## molybdenum (111) substrate carrying an adsorbed layer of atomic nitrogen, 1.2 nm² cell
rev-vdW-DF2 results
mean formation energy per adsorbate at 0.8 per nm², against N2(g): -1.58 eV
mean formation energy per adsorbate at 5.8 per nm², against N2(g): -1.61 eV

## C5H5 adsorbate layer on NiAl(110) terminated by both Al and Ni, 1.64 nm² cell
optB88-vdW//rev-vdW-DF2 results
remark: not checked against measurements
E_form per adsorbate (mean, 0.6 nm⁻², reference states CH4(g), H2(g)): 5.49 eV
E_form per adsorbate (mean, 1.2 nm⁻², reference states CH4(g), H2(g)): 5.53 eV
E_form per adsorbate (mean, 1.8 nm⁻², reference states CH4(g), H2(g)): 5.53 eV
E_form per adsorbate (mean, 2.4 nm⁻², reference states CH4(g), H2(g)): 5.54 eV
E_form per adsorbate (mean, 3.0 nm⁻², reference states CH4(g), H2(g)): 5.63 eV
E_form per adsorbate (mean, 4.3 nm⁻², reference states CH4(g), H2(g)): 5.74 eV

## θ-CuAl2(001) slab with Al termination and a CH3O adsorbate layer, 1.46 nm² cell
optB88-vdW//rev-vdW-DF2 results
remark: not checked against measurements; the surface itself rearranges
mean formation energy per adsorbate at 5.5 per nm², referenced to CH4(g), H2O(g) and H2(g): -0.55 eV
mean formation energy per adsorbate at 8.2 per nm², referenced to CH4(g), H2O(g) and H2(g): -0.56 eV

## OH(ads) on CoAl(110), mixed Al–Co termination, 0.91 nm² cell
optB88-vdW//rev-vdW-DF2 results
remark: not checked against measurements; lies above a mixture of thinner and denser layers in rev-vdW-DF2
E_form per adsorbate (mean, 6.6 nm⁻², reference states H2O(g), H2(g)): -0.96 eV
E_form per adsorbate (mean, 8.8 nm⁻², reference states H2O(g), H2(g)): -0.96 eV

## rhodium (211) substrate carrying an adsorbed layer of atomic carbon, 1.07 nm² cell
optB88-vdW//rev-vdW-DF2 results
remark: a forced packing, past saturation
E_form per adsorbate (mean, 16.9 nm⁻², reference states CH4(g), H2(g)): 3.01 eV

## NH2-covered Si/Ti-terminated C54-TiSi2(131) (a < b < c setting), 1.11 nm² cell
optB88-vdW//rev-vdW-DF2 results
remark: not checked against measurements
E_form per adsorbate (mean, 0.9 nm⁻², reference states NH3(g), H2(g)): -1.15 eV
E_form per adsorbate (mean, 3.6 nm⁻², reference states NH3(g), H2(g)): -1.03 eV
E_form per adsorbate (mean, 5.4 nm⁻², reference states NH3(g), H2(g)): -0.96 eV
E_form per adsorbate (mean, 7.2 nm⁻², reference states NH3(g), H2(g)): -0.83 eV
E_form per adsorbate (mean, 9.0 nm⁻², reference states NH3(g), H2(g)): -0.76 eV
E_form per adsorbate (mean, 10.9 nm⁻², reference states NH3(g), H2(g)): -0.63 eV

## atomic carbon adsorbed as a layer on Ni/Si-terminated NiSi(111), 1.16 nm² cell
r²SCAN+rVV10//rev-vdW-DF2 results
remark: not checked against measurements; the surface itself rearranges; at best metastable in rev-vdW-DF2; lies above a mixture of thinner and denser layers in rev-vdW-DF2
E_form per adsorbate (mean, 12.1 nm⁻², reference states CH4(g), H2(g)): 2.47 eV

## Si-terminated IrSi(011) surface with adsorbed H atoms (lattice axes b < a < c), 1.57 nm² cell
r²SCAN+rVV10//rev-vdW-DF2 results
remark: not checked against measurements; lies above a mixture of thinner and denser layers in rev-vdW-DF2
mean formation energy per adsorbate at 2.5 per nm², against H2(g): -0.58 eV

## adlayer of hfac on Cu(111), 1.41 nm² cell, hfac: hexafluoroacetylacetonate
optB88-vdW//rev-vdW-DF2 results
remark: not checked against measurements; a forced packing, past saturation
E_form per adsorbate (average), coverage 4.3 nm⁻², gas-phase references H2O, CH4, HF and H2: 9.59 eV

## H/TaSi2(10-12) adlayer system with atomic H on the Si termination, 1.53 nm² cell
rev-vdW-DF2 results
remark: not checked against measurements
mean formation energy per adsorbate at 0.7 per nm², against H2(g): -0.36 eV
mean formation energy per adsorbate at 2.0 per nm², against H2(g): -0.35 eV
mean formation energy per adsorbate at 3.9 per nm², against H2(g): -0.26 eV
mean formation energy per adsorbate at 7.9 per nm², against H2(g): -0.21 eV
mean formation energy per adsorbate at 9.8 per nm², against H2(g): -0.21 eV
mean formation energy per adsorbate at 13.8 per nm², against H2(g): -0.20 eV

## ruthenium (0001) substrate carrying an adsorbed layer of atomic aluminum, 1.02 nm² cell
optB88-vdW//rev-vdW-DF2 results
remark: not checked against measurements; lies above a mixture of thinner and denser layers in rev-vdW-DF2
mean formation energy per adsorbate at 3.9 per nm², against Al(s): -0.97 eV
mean formation energy per adsorbate at 5.9 per nm², against Al(s): -1.12 eV
mean formation energy per adsorbate at 7.9 per nm², against Al(s): -1.11 eV

## adlayer of atomic Al on Al-terminated γ-TiAl(110), 1.37 nm² cell
r²SCAN+rVV10//rev-vdW-DF2 results
remark: not checked against measurements; lies above a mixture of thinner and denser layers in rev-vdW-DF2; the slab's lower magnetic state isn't used
mean formation energy per adsorbate at 2.2 per nm², against Al(s): -0.05 eV
mean formation energy per adsorbate at 4.4 per nm², against Al(s): -0.06 eV
mean formation energy per adsorbate at 6.6 per nm², against Al(s): -0.07 eV
mean formation energy per adsorbate at 13.1 per nm², against Al(s): -0.10 eV
mean formation energy per adsorbate at 15.3 per nm², against Al(s): -0.10 eV

## CHC adlayer on Al-terminated Al3Ta(110), 1.4 nm² cell
r²SCAN+rVV10//rev-vdW-DF2 results
remark: not checked against measurements; the surface itself rearranges; at best metastable in rev-vdW-DF2
E_form per adsorbate (mean, 11.5 nm⁻², reference states CH4(g), H2(g)): 4.04 eV

## CHC(ads) on W(110), 1.14 nm² cell
RPBE//rev-vdW-DF2 results
E_form per adsorbate (mean, 6.1 nm⁻², reference states CH4(g), H2(g)): 1.75 eV
E_form per adsorbate (mean, 7.0 nm⁻², reference states CH4(g), H2(g)): 1.86 eV

## C/NiSi2(111) adlayer system with atomic C on the Si termination, 1.15 nm² cell
optB88-vdW//rev-vdW-DF2 results
remark: not checked against measurements; the surface itself rearranges; may be far too high, as forms that rebuild the surface were set aside
E_form per adsorbate (mean, 7.8 nm⁻², reference states CH4(g), H2(g)): 2.34 eV

## NH2 adsorbed on Si-terminated tetragonal WSi2(112), 1.24 nm² cell
rev-vdW-DF2 results
remark: not checked against measurements; the surface itself rearranges; may be far too high, as forms that rebuild the surface were set aside
E_form per adsorbate (mean, 16.9 nm⁻², reference states NH3(g), H2(g)): -0.16 eV

## adlayer of Cp on Sc/Si-terminated ScSi(010) (axes c < a < b), 1.6 nm² cell
r²SCAN+rVV10//rev-vdW-DF2 results
remark: not checked against measurements
E_form per adsorbate (mean, 0.6 nm⁻², reference states CH4(g), H2(g)): 4.65 eV
E_form per adsorbate (mean, 1.9 nm⁻², reference states CH4(g), H2(g)): 4.68 eV
E_form per adsorbate (mean, 2.5 nm⁻², reference states CH4(g), H2(g)): 4.69 eV
E_form per adsorbate (mean, 3.1 nm⁻², reference states CH4(g), H2(g)): 4.83 eV
E_form per adsorbate (mean, 3.8 nm⁻², reference states CH4(g), H2(g)): 5.07 eV
E_form per adsorbate (mean, 4.4 nm⁻², reference states CH4(g), H2(g)): 5.21 eV

## C2H5(ads) on IrAl(110), mixed Al–Ir termination, 1.02 nm² cell
RPBE//rev-vdW-DF2 results
remark: not checked against measurements
E_form per adsorbate (mean, 6.8 nm⁻², reference states CH4(g), H2(g)): 2.20 eV
E_form per adsorbate (mean, 7.8 nm⁻², reference states CH4(g), H2(g)): 2.40 eV
E_form per adsorbate (mean, 8.8 nm⁻², reference states CH4(g), H2(g)): 2.79 eV

## Me-amd-covered Co/Si-terminated CoSi2(110), 1.21 nm² cell, Me-amd: N,N'-dimethylacetamidinate
rev-vdW-DF2 results
remark: not checked against measurements; the surface itself rearranges; a forced packing, past saturation
mean formation energy per adsorbate at 4.1 per nm², referenced to CH4(g), NH3(g) and H2(g): 3.76 eV

## an adlayer of RuCp on Al-terminated RuAl(100), 1.07 nm² cell
optB88-vdW//rev-vdW-DF2 results
remark: not checked against measurements
mean reaction energy per adsorbate for forming the adlayer from Ru(s), CH4(g) and H2(g), at 0.9 nm⁻²: 4.68 eV
mean reaction energy per adsorbate for forming the adlayer from Ru(s), CH4(g) and H2(g), at 1.9 nm⁻²: 4.61 eV
mean reaction energy per adsorbate for forming the adlayer from Ru(s), CH4(g) and H2(g), at 2.8 nm⁻²: 4.59 eV
mean reaction energy per adsorbate for forming the adlayer from Ru(s), CH4(g) and H2(g), at 3.7 nm⁻²: 4.94 eV

## CH3O(ads) on Ni(111), 0.85 nm² cell
optB88-vdW//rev-vdW-DF2 results
remark: not checked against measurements
mean formation energy per adsorbate at 9.4 per nm², referenced to CH4(g), H2O(g) and H2(g): 0.94 eV
mean formation energy per adsorbate at 10.6 per nm², referenced to CH4(g), H2O(g) and H2(g): 1.13 eV

## an adlayer of SiCl on Si-terminated HfSi(210) (axes b < c < a), 1.07 nm² cell
RPBE//rev-vdW-DF2 results
remark: not checked against measurements; at best metastable in rev-vdW-DF2; lies above a mixture of thinner and denser layers in rev-vdW-DF2
mean formation energy per adsorbate at 7.5 per nm², referenced to SiH4(g), HCl(g) and H2(g): -0.57 eV

## an adlayer of N(CH3)2 on Si-terminated Mo5Si3(110), 1.01 nm² cell
optB88-vdW//rev-vdW-DF2 results
remark: not checked against measurements; a forced packing, past saturation
mean formation energy per adsorbate at 7.0 per nm², referenced to CH4(g), NH3(g) and H2(g): 1.95 eV

## an adlayer of N(CH3)2 on Ni-terminated δ-Ni2Si(100) (axes b < a < c), 1.05 nm² cell
optB88-vdW//rev-vdW-DF2 results
remark: not checked against measurements; the surface itself rearranges; a forced packing, past saturation
mean formation energy per adsorbate at 7.6 per nm², referenced to CH4(g), NH3(g) and H2(g): 2.45 eV

## an adlayer of OH on Si-terminated hexagonal MoSi2(10-11), 1.07 nm² cell
r²SCAN+rVV10//rev-vdW-DF2 results
remark: not checked against measurements; the surface itself rearranges; a forced packing, past saturation
E_form per adsorbate (mean, 17.8 nm⁻², reference states H2O(g), H2(g)): -0.84 eV

## Al(CH3)(ads) on Co(0001), 0.85 nm² cell
rev-vdW-DF2 results
remark: not checked against measurements; the surface itself rearranges; at best metastable in rev-vdW-DF2; a forced packing, past saturation
mean reaction energy per adsorbate for forming the adlayer from Al(s), CH4(g) and H2(g), at 12.9 nm⁻²: 0.41 eV

## SiH3(ads) layer on TiSi(210) (Si-term., b < c < a), 0.97 nm² cell
RPBE//rev-vdW-DF2 results
remark: not checked against measurements
E_form per adsorbate (mean, 1.0 nm⁻², reference states SiH4(g), H2(g)): -0.37 eV
E_form per adsorbate (mean, 2.1 nm⁻², reference states SiH4(g), H2(g)): -0.40 eV
E_form per adsorbate (mean, 3.1 nm⁻², reference states SiH4(g), H2(g)): -0.38 eV
E_form per adsorbate (mean, 4.1 nm⁻², reference states SiH4(g), H2(g)): -0.35 eV
E_form per adsorbate (mean, 5.1 nm⁻², reference states SiH4(g), H2(g)): -0.26 eV
E_form per adsorbate (mean, 6.2 nm⁻², reference states SiH4(g), H2(g)): -0.13 eV

## NH2(ads) on Pt(111), 1.29 nm² cell
optB88-vdW//rev-vdW-DF2 results
remark: a forced packing, past saturation; the thin slab's top layer has slid
E_form per adsorbate (mean, 14.8 nm⁻², reference states NH3(g), H2(g)): 1.18 eV

## an adlayer of OH on Al-terminated Al3Ti(110), 1.4 nm² cell
optB88-vdW//rev-vdW-DF2 results
remark: not checked against measurements; the surface itself rearranges
E_form per adsorbate (mean, 10.7 nm⁻², reference states H2O(g), H2(g)): -1.55 eV
E_form per adsorbate (mean, 12.9 nm⁻², reference states H2O(g), H2(g)): -1.57 eV
E_form per adsorbate (mean, 15.0 nm⁻², reference states H2O(g), H2(g)): -1.50 eV

## an adlayer of SiH on Si-terminated MnP-type RhSi(011) (axes b < a < c), 1.58 nm² cell
r²SCAN+rVV10//rev-vdW-DF2 results
remark: not checked against measurements
E_form per adsorbate (mean, 0.6 nm⁻², reference states SiH4(g), H2(g)): -0.62 eV
E_form per adsorbate (mean, 2.5 nm⁻², reference states SiH4(g), H2(g)): -0.78 eV
E_form per adsorbate (mean, 5.1 nm⁻², reference states SiH4(g), H2(g)): -0.75 eV
E_form per adsorbate (mean, 7.6 nm⁻², reference states SiH4(g), H2(g)): -0.71 eV
E_form per adsorbate (mean, 10.1 nm⁻², reference states SiH4(g), H2(g)): -0.56 eV
E_form per adsorbate (mean, 12.6 nm⁻², reference states SiH4(g), H2(g)): -0.39 eV

## CHC adlayer on Si-terminated NbSi2(10-12), 1.53 nm² cell
rev-vdW-DF2 results
remark: not checked against measurements; the surface itself rearranges; at best metastable in rev-vdW-DF2
E_form per adsorbate (mean, 12.4 nm⁻², reference states CH4(g), H2(g)): 3.45 eV